Calculated properties

1. fluorinated monoclinic HfO2(-111), with 18.3 F per nm², reaction HfCl2* + F* + SiCl4(g) → HfCl3* + SiFCl3(g) at a top Hf atom (originally bonded to 6 F; already out on the surface, 6.3 Å from its lattice site), in a rebuilt form of the surface, 1.31 nm² cell: r2SCAN+rVV10 (remark: not checked against measurements; the surface has many rebuilt forms, and lower ones may exist; the surface is metastable, as it has a lower form) reaction energy of the ligand's uptake -0.28 eV